Compound & Symmetry & Method & Result \\
\hline
Li2AgBiI6 & R3 & r²SCAN & ρ 5.115 g cm⁻³; mean nearest-neighbour (NN) spacing 2.880 angstrom; cell parameter a 7.622 angstrom; c-axis lattice parameter 21.14 angstrom; mean distance d$_{avg}$ of the 4 nearest atoms from the I site 3.155 angstrom \\
orthorhombic GeN & No. 58 & r²SCAN & ρ 4.929 g cm⁻³; mean nearest-neighbour (NN) spacing 1.842 angstrom; cell parameter a 4.947 angstrom; lattice parameter b 7.706 angstrom; c-axis lattice parameter 3.063 angstrom; average distance between Ge and its 3 nearest neighbours 1.849 angstrom \\
AgCuMnSiTe4 & I-4 & r²SCAN & ρ 5.495 g cm⁻³; mean nearest-neighbour (NN) spacing 2.606 angstrom; cell parameter a 6.184 angstrom; c-axis lattice parameter 12.09 angstrom; mean distance d$_{avg}$ of the 4 nearest atoms from the Mn site 2.767 angstrom \\
rhombohedral SrMgC$_{2}$O$_{6}$ & No. 148 & HSE06 & ρ 3.329 g cm⁻³; mean nearest-neighbour (NN) spacing 1.491 angstrom; cell parameter a 4.914 angstrom; c-axis lattice parameter 16.60 angstrom; mean distance d$_{avg}$ of the 6 nearest atoms from the Mg site 2.080 angstrom \\
tetragonal Hf$_{4}$CoP & No. 97 & r²SCAN & ρ 12.62 g cm⁻³; mean nearest-neighbour (NN) spacing 2.697 angstrom; cell parameter a 6.268 angstrom; c-axis lattice parameter 5.384 angstrom; mean distance d$_{avg}$ of the 15 nearest atoms from the Hf site 3.114 angstrom \\
tetragonal MgGa$_{2}$Se$_{4}$ & No. 111 & r²SCAN & ρ 4.480 g cm⁻³; mean nearest-neighbour (NN) spacing 2.450 angstrom; cell parameter a 5.484 angstrom; c-axis lattice parameter 5.911 angstrom; mean distance d$_{avg}$ of the 4 nearest atoms from the Ga site 2.432 angstrom \\
orthorhombic Mg$_{2}$ScTi$_{3}$C$_{2}$Sn$_{2}$ & No. 69 & r²SCAN & ρ 5.107 g cm⁻³; mean nearest-neighbour (NN) spacing 2.334 angstrom; cell parameter a 8.530 angstrom; lattice parameter b 8.673 angstrom; c-axis lattice parameter 8.766 angstrom; average distance between Sc and its 2 nearest neighbours 2.248 angstrom \\
monoclinic ordered In$_{0.6}$Ga$_{0.2}$Al$_{0.2}$Sb & No. 8 & r²SCAN & ρ 5.342 g cm⁻³; mean nearest-neighbour (NN) spacing 2.719 angstrom; cell parameter a 23.46 angstrom; lattice parameter b 4.519 angstrom; c-axis lattice parameter 6.399 angstrom; lattice parameter β (conventional cell) 105.8 degrees \\